First-principles data

Crystal	Space group	System	Method	Remark	Result
tetragonal ordered Zr₀.₂Ti₀.₈Fe	#123	neutral titanium antisite on the zirconium site (Ti_{Zr}), periodic cell with 40 atoms	DFT (r2SCAN)	-	greatest distance moved by any host atom 0.057 angstrom
orthorhombic Al₁₀CuNiMo₄	#47	-	HISS	-	density of electronic states g(E) within roughly 0.4 eV on either side of the Fermi level 0.207 states/eV per atom
monoclinic AlGa₇N₅As₃	#8	neutral gallium antisite on the arsenic site (Ga_{As}) (site 1 of 3), periodic cell with 32 atoms	DFT (r2SCAN)	-	average outward displacement of the defect's nearest neighbors -0.045 angstrom; greatest distance moved by any host atom 0.156 angstrom
tetragonal RhCuLaGe₂	#119	-	DFT (PBEsol)	-	elastic tensor component C33 159.4 GPa; elastic tensor component C44 48.90 GPa; ν (Hill average) 0.346; longitudinal wave velocity of the polycrystalline aggregate 4.548 km s⁻¹; v_t (polycrystal) 2.207 km s⁻¹; elastic-constant Debye temperature T_D 281.5 K
tetragonal NiPdCaP₂	#119	(100) surface, 6.0-Å-thick slab	DFT (PBEsol)	-	electron work function 4.0 eV
monoclinic PtCs₄O₄	#12	(010) surface, 13.2-Å-thick slab	hybrid DFT (HSE06)	doubtful: it includes the strain energy of another functional's geometry	E_surf 0.4 J m⁻²
trigonal Bi₂TiHf₃P₂	#156	substitutional antimony on the bismuth site (Sb_{Bi}) (next to 6 Hf), 1 out of 8	DFT (r2SCAN)	-	lattice constant a 3.795 angstrom; length of lattice vector c 13.19 angstrom; avg. dopant–NN distance (6 neighbors) 2.949 angstrom; change in average atomic volume -0.452 %
Y5InSe4	I4/m	neutral In-on-Y antisite (next to 2 In and 4 Se), 30-atom cell, from the pure elements	DFT-LDA	doubtful: it includes the strain energy of another functional's geometry	defect formation energy 2.4 eV